bare Mo(110) surface, MoO2Cl2 adsorbed on a full inhibitor layer of acetylacetone (enol) (bound by Hacac → C5H7O2* + ½ H2; 3.3 per nm²), 1.54 nm² cell; transition-state theory on r²SCAN+rVV10 (remark: not checked against measurements; the adsorbed precursor is ionized, so this holds only at about one per cell; with estimated vibrations); Arrhenius activation energy E_a,des for desorption of the intact molecule, T = 400 °C 0.65 eV; base-10 logarithm of the Arrhenius A factor for non-dissociative desorption in s⁻¹ at 400 °C 16.4; log10 of the rate coefficient for molecular desorption in s⁻¹ at 250 °C 10.1; log10 of the rate coefficient for molecular desorption in s⁻¹ at 400 °C 11.6; log10 of the rate coefficient for molecular desorption in s⁻¹ at 550 °C 12.4
amorphous WO3 with 4.1 × 10¹⁴ OH/cm² (model of W native oxide), dichlorobis(cyclopentadienyl)hafnium adsorbed, 1.46 nm² cell; transition-state theory on ωB97M-V//r²SCAN+rVV10 (remark: not checked against measurements; one patch of a glass that a learned potential made); Arrhenius activation energy E_a,des for desorption of the intact molecule, T = 250 °C 0.95 eV; log10 of the rate coefficient for molecular desorption in s⁻¹ at 150 °C 6.5; log10 of the rate coefficient for molecular desorption in s⁻¹ at 250 °C 8.7; log10 of the rate coefficient for molecular desorption in s⁻¹ at 350 °C 10.2; log10 of the rate coefficient for molecular desorption in s⁻¹ at 450 °C 11.2
amorphous HfO2 with 6.7 OH per nm², pyrrole adsorbed, 1.19 nm² cell; transition-state theory on HSE06-D3(BJ)//r²SCAN+rVV10 (remark: not checked against measurements; one patch of a glass that a learned potential made); Arrhenius activation energy E_a,des for desorption of the intact molecule, T = 250 °C 0.84 eV; log10 of the rate coefficient for molecular desorption in s⁻¹ at 150 °C 6.6; log10 of the rate coefficient for molecular desorption in s⁻¹ at 250 °C 8.5; log10 of the rate coefficient for molecular desorption in s⁻¹ at 350 °C 9.8; log10 of the rate coefficient for molecular desorption in s⁻¹ at 450 °C 10.7
non-crystalline SiO2 with 4.1 surface OH groups per square nanometer, bis(cyclopentadienyl)cobalt adsorbed on a full inhibitor layer of bis(dimethylamino)dimethylsilane (bound by SiMe2(NMe2)2 + H* → SiC4H12N* + C2H7N; 2.1 per nm²), less one molecule per cell,, 1.45 nm² cell; transition-state theory on optB88-vdW//r²SCAN+rVV10 (remark: not checked against measurements; one patch of a glass that a learned potential made; the reference layer relaxed to a lower form; the slab has a lower form; with estimated vibrations); Arrhenius activation energy E_a,des for desorption of the intact molecule, T = 250 °C 0.82 eV; log10 of the rate coefficient for molecular desorption in s⁻¹ at 150 °C 6.3; log10 of the rate coefficient for molecular desorption in s⁻¹ at 250 °C 8.2; log10 of the rate coefficient for molecular desorption in s⁻¹ at 350 °C 9.5
a-Si3N4 with 4.3 NH2/nm² and 4.3 NH/nm², pivalic acid adsorbed, 1.16 nm² cell; transition-state theory on rev-vdW-DF2//r²SCAN+rVV10 (remark: not checked against measurements; one patch of a glass that a learned potential made; the slab has a lower form); Arrhenius activation energy E_a,des for desorption of the intact molecule, T = 250 °C 0.93 eV; log10 of the rate coefficient for molecular desorption in s⁻¹ at 150 °C 6.8; log10 of the rate coefficient for molecular desorption in s⁻¹ at 250 °C 8.9; log10 of the rate coefficient for molecular desorption in s⁻¹ at 350 °C 10.4; log10 of the rate coefficient for molecular desorption in s⁻¹ at 450 °C 11.4
non-crystalline Al2O3 with 7.2 surface OH groups per square nanometer, trimethylaluminium adsorbed on a full inhibitor layer of acetic acid (bound by AcOH + OH* → C2H3O2* + H2O; 5.4 per nm²), less one molecule per cell,, 1.11 nm² cell; transition-state theory on HSE06-D3(BJ)//r²SCAN+rVV10 (remark: not checked against measurements; one patch of a glass that a learned potential made; the reference layer relaxed to a lower form; the slab has a lower form; with estimated vibrations); Arrhenius activation energy E_a,des for desorption of the intact molecule, T = 250 °C 1.45 eV; log10 of the rate coefficient for molecular desorption in s⁻¹ at 150 °C 2.1; log10 of the rate coefficient for molecular desorption in s⁻¹ at 250 °C 5.4; log10 of the rate coefficient for molecular desorption in s⁻¹ at 350 °C 7.7
hydroxylated m-ZrO2(-111) with 4.5 bridging OH/nm², tetrakis(ethylmethylamido)hafnium adsorbed, 1.33 nm² cell; transition-state theory on HSE06-D3(BJ)//r²SCAN+rVV10 (remark: not checked against measurements; includes a rearrangement of the surface); Arrhenius activation energy E_a,des for desorption of the intact molecule, T = 250 °C 2.45 eV; log10 of the rate coefficient for molecular desorption in s⁻¹ at 150 °C -4.5; log10 of the rate coefficient for molecular desorption in s⁻¹ at 250 °C 1.1; log10 of the rate coefficient for molecular desorption in s⁻¹ at 350 °C 4.9; log10 of the rate coefficient for molecular desorption in s⁻¹ at 450 °C 7.6
Cu2O(100) model of the Cu native oxide, with 5.6 bridging OH sites per nm², bis(cyclopentadienyl)dimethylhafnium adsorbed, 1.43 nm² cell; transition-state theory on r²SCAN+rVV10 (remark: not checked against measurements); Arrhenius activation energy E_a,des for desorption of the intact molecule, T = 250 °C 0.87 eV; base-10 logarithm of the Arrhenius A factor for non-dissociative desorption in s⁻¹ at 250 °C 17.5; log10 of the rate coefficient for molecular desorption in s⁻¹ at 150 °C 7.1; log10 of the rate coefficient for molecular desorption in s⁻¹ at 250 °C 9.1; log10 of the rate coefficient for molecular desorption in s⁻¹ at 350 °C 10.4; log10 of the rate coefficient for molecular desorption in s⁻¹ at 450 °C 11.4